First-principles data

formula & space group & case & method & computed band gap E$_{g}$ [eV] \\
\hline
BaZnF4 & Cmc21 & (110) surface, 12.1 Å film & PBE0@PBE & 7.77 \\